First-principles data

When Pb4Ir (P4/nbm, No. 125) is calculated with PET-MAD-S 1.6 (machine-learned potential), the bulk modulus is 46 GPa.
We ran MACE-MPA-0 (machine-learned potential) on Mo4WCr7V2Ta2 (I-42m, No. 121) and found that its bulk modulus is 274 GPa.
When NiPt3AgFe5 (Pmm2, No. 25) is calculated with PET-OMat-S (machine-learned potential), the bulk modulus is 120 GPa.
We ran PBEsol on Co7Ta6 mu phase and found that its bulk modulus is 256 GPa.